{"compound": "2H-SiC", "space_group": "P63mc", "system": "(10-10) surface, 5.3 Å film, hydrogen-capped", "method": "PBEsol", "electron affinity (EA) [eV]": 1.79}
{"compound": "ordered Al0.5Ga0.5As0.5Sb0.5", "space_group": "Pm", "system": "Vac_Al^{×} (next to 3 As and 1 Sb), simulation box of 32 atoms", "method": "LDA", "mean outward relaxation of the nearest neighbours around the defect [angstrom]": -0.227, "maximum host-atom displacement [angstrom]": 0.569}
{"compound": "PtSnS2Se2", "space_group": "P3m1", "system": "Al_Sn, 1 in every 4 substituted", "method": "r2SCAN+D3(BJ)", "a-axis lattice constant [angstrom]": 3.672, "unit cell dimension c [angstrom]": 10.95, "mean distance between the dopant and its 6 nearest neighbours [angstrom]": 2.511, "relative change in mean atomic volume [%]": -5.168}
{"compound": "ordered In0.25Ga0.75Se0.75S0.25", "space_group": "P3m1", "system": "+2% biaxial strain in the (0001) plane, indexed on the ordered cell", "method": "PBE+D3(BJ)", "a-axis lattice constant [angstrom]": 3.863, "unit cell dimension c [angstrom]": 15.76}
{"compound": "WNbN2I2", "space_group": "Cm", "system": "nanosheet, 2L", "method": "LDA", "average DOS within approximately ±0.2 eV of the Fermi level [states/eV per atom]": 0.410}
{"compound": "TiNbVTaO8", "space_group": "Pm", "method": "r2SCAN", "mean nearest-neighbour (NN) distance of niobium for a coordination number of 6 [angstrom]": 2.043, "mean nearest-neighbour (NN) distance of vanadium for a coordination number of 6 [angstrom]": 2.031}
{"compound": "quartz-type germania", "system": "H_O, 1 in every 18 substituted", "method": "r2SCAN+D3(BJ)", "substitution energy [eV]": 4.39}
{"compound": "Al4N3P", "space_group": "Pm", "system": "Vac_Al^{×} (site 1 of 4), +1.5% biaxial epitaxial strain on (001) (ordered-phase indexing), 32-atom simulation cell, elemental phases as reference", "method": "PET-OMat-S (machine-learned potential)", "formation energy [eV]": 2.81}
{"compound": "ordered Cd0.25Zn0.75S0.5Se0.5", "space_group": "Cmm2", "system": "Vac_Zn^{×} (site 2 of 2), 32-atom cell, chemical potentials of the pure elements", "method": "PBEsol", "formation energy [eV]": 3.46}
{"compound": "copper hafnium antimonide (CuHf2Sb3)", "space_group": "P-4m2", "system": "Pt_Cu, 1 in every 4 substituted", "method": "PET-MAD-S 1.6 (machine-learned potential)", "substitution energy [eV]": -1.33}
{"compound": "wolframite-type scandium tantalate", "method": "r2SCAN+D3(BJ)", "average volume per atom [A^3/atom]": 11.5}
{"compound": "hexagonal zinc metatitanate", "system": "Sb_Ti, 1 in every 8 substituted", "method": "revPBE", "theoretical width of the largest electronic gap close to EF [eV]": 3.050, "theoretical E_LUMO − E_HOMO [eV]": 0.068, "observed": "undoped ZnTiO3 (R-3): band gap = 3.1 eV"}